{"compound": "N2O on unpassivated GaN(10-10)", "system": "molecular adsorption, coverage 1.01 nm⁻²", "method": "RPBE-D3//r2SCAN+rVV10", "remark": "not checked against measurements", "adsorption energy (negative if bound) [eV]": -0.73}
{"compound": "Zr(NMe2)4 adsorbed on fluorinated bixbyite Y2O3(111), with 3.1 bridging F per nm²", "system": "molecular adsorption, coverage 0.52 nm⁻²", "method": "rev-vdW-DF2//r2SCAN+rVV10", "remark": "not checked against measurements", "adsorption energy (negative if bound) [eV]": -2.19}
{"compound": "CH2 on trimethylsilylated α-cristobalite SiO2(101) (2.4 OSiMe3 and 2.4 OH per nm²)", "system": "molecular adsorption, coverage 0.61 nm⁻²", "method": "HSE06-D3//r2SCAN+rVV10", "remark": "not checked against measurements; distant slab atoms move, so it may depend on the cell's size; one of several forms of this termination; at best metastable, as a reacted form is lower in r2SCAN+rVV10", "adsorption energy (negative if bound) [eV]": -0.24}
{"compound": "B2H6/hydroxylated bixbyite In2O3(111), bridging OH density 3.4 nm⁻²", "system": "molecular adsorption, coverage 0.56 nm⁻²", "method": "RPBE-D3//r2SCAN+rVV10", "remark": "not checked against measurements; at best metastable, as a reacted form is lower in r2SCAN+rVV10", "adsorption energy (negative if bound) [eV]": -0.32}
{"compound": "AlCl3 adsorbed on Al-terminated RuAl(100) precovered with 2.5 Me-amd per nm²", "system": "1.61 nm² cell, Me-amd: N,N'-dimethylacetamidinate", "method": "rev-vdW-DF2", "remark": "this method missed its lab check on clean surfaces; the layer rearranges into a higher form than its reference, and a lower one may exist", "adsorption energy (negative if bound) [eV]": -2.39}
{"compound": "atomic I adsorbate on Si-terminated tetragonal MoSi2(112) with a preadsorbed I density of 5.6 per nm²", "system": "1.24 nm² of surface per periodic cell", "method": "rev-vdW-DF2", "remark": "this method missed its lab check on clean surfaces; the surface itself rearranges; the layer rearranges into a higher form than its reference, and a lower one may exist", "adsorption energy (negative if bound) [eV]": -1.71, "change in adsorption energy from the clean surface (positive if weaker) [eV]": 1.01}
{"compound": "MoBr3 adsorbed on Si-terminated Mo5Si3(110)", "method": "RPBE//rev-vdW-DF2", "remark": "the same calculation in rev-vdW-DF2 missed its lab check", "adsorption energy (negative if bound) [eV]": -3.49, "formation energy (against Mo(s), HBr(g) and H2(g)) [eV]": -3.14}
{"compound": "InMe3 adsorbed on Si(111), with one F on each top Si atom", "system": "coverage 0.87 per nm², intact", "method": "RPBE-D3//r2SCAN+rVV10", "remark": "not checked against measurements; an idealized termination", "adsorption energy (negative if bound) [eV]": -0.30}
{"compound": "Zn-precovered Mo(110) (14.3 Zn per nm²) with adsorbed MoF5", "system": "1.12 nm² of surface per periodic cell", "method": "r2SCAN+rVV10//rev-vdW-DF2", "remark": "the same calculation in rev-vdW-DF2 missed its lab check on clean surfaces", "adsorption energy (negative if bound) [eV]": -1.97}
{"compound": "I* on Ru(0001) with 5.9 pre-adsorbed CH3* per nm²", "system": "1.02 nm² of surface per periodic cell", "method": "optB88-vdW//rev-vdW-DF2", "remark": "the same calculation in rev-vdW-DF2 missed its lab check on clean surfaces", "adsorption energy (negative if bound) [eV]": -3.52, "change in adsorption energy from the clean surface (positive if weaker) [eV]": 0.09}
{"compound": "SiF4* on Si-terminated HfSi(210) (cell axes b < c < a)", "method": "rev-vdW-DF2", "remark": "this method missed its lab check", "adsorption energy (negative if bound) [eV]": -0.37, "formation energy (against HF(g), SiH4(g) and H2(g)) [eV]": -5.52}
{"compound": "NO on PF3-precovered Rh(111) (3.0 PF3/nm²)", "system": "1.01 nm² of surface per periodic cell", "method": "rev-vdW-DF2", "remark": "this method missed its lab check on clean surfaces", "adsorption energy (negative if bound) [eV]": -2.67, "change in adsorption energy from the clean surface (positive if weaker) [eV]": 0.01}